Simulation summary

1. Fe3GaH (space group Pm-3m): r²SCAN rms group velocity of electrons at the Fermi energy 5.60 10⁵ m/s, majority-minus-minority spin difference in the squared Drude plasma frequency Δ(ω_p²) 17.8 eV²